Calculated properties

alpha-gallium nitride, B$_{Ga}$-Va$_{Ga}$, charge -2, spin 1/2, about C1 symmetry, nucleus: Ga with 4 N at 1.93 to 1.99 Å, 4.36 Å from the atom with the most spin by HSE06 (remark: the isotropic part lacks core polarization) → ⁶⁹Ga principal hyperfine coupling constant (smallest in magnitude) 31.9 MHz, intermediate-magnitude principal value of the ⁶⁹Ga hyperfine tensor 32.0 MHz, gallium-69 hyperfine parameter along the principal axis of strongest coupling 51.4 MHz